Calculated properties

Mn₂PtPd [P4/mmm] by GGA-PBEsol (remark: not the ground state) → magnetic moment 2.16 μB/atom
Ba₃Ti₂S₆ [I4/mmm] by DFT-LDA → magnetic moment 0.00 μB/atom
gamma′-TiCo₃, ε_biax = -2.4% in the (110) plane by GGA-PBEsol → magnetic moment 0.09 μB/atom
FeMo5Ge2 [P-4m2] by r2SCAN+rVV10 → magnetic moment 0.32 μB/atom
Mn₂Ge [P6₃/mmc] by PBEsol+SOC → magnetic moment 1.79 μB/atom
CoCu2In2 [P3m1], at 16 GPa by mBEEF → magnetic moment 0.27 μB/atom
Y₂CrN [R3̄m], ε_biax = +3% in the (0001) plane by DFT-LDA → magnetic moment 0.96 μB/atom
NbMo3Se2Te6 [P3m1] by r2SCAN+rVV10 → magnetic moment 0.07 μB/atom
PtNi₄ [I4/m], [110] axis strained by -4.5%, remaining dimensions unchanged by GGA-PBEsol → magnetic moment 0.57 μB/atom
CaReF₆ [R3̄m], fixed SrReF₆ cell by LDA+SOC → magnetic moment 0.35 μB/atom
Cu3Rh2Pt [P3m1], on the lattice of Ru3Rh2Pt by mBEEF → magnetic moment 0.21 μB/atom
Na₂TiCrSe₄ [P2/m] by optB88-vdW → magnetic moment 0.50 μB/atom